Simulation summary

[PBEsol] Fe2P4Sr in I4/mmm, neutral P-on-Fe antisite defect (P_Fe), 28-atom cell, from the pure elements: formation energy = 2.9 eV
[PET-OMat-S+D3(BJ) (machine-learned potential)] N6ScY5 in C2/m: lowest optical phonon at the zone centre (negative if imaginary) = 133.5 cm⁻¹
[HSE06] Al5Co2 in P63/mmc, Co-site Ag (Ag_Co) (12-fold site), 1 in 8: substitution energy = 1.8 eV
[HSE12s] CdK2S4Sn in I-42m, (100) surface plane, 15.4 Å film: ionization energy = 6.8 eV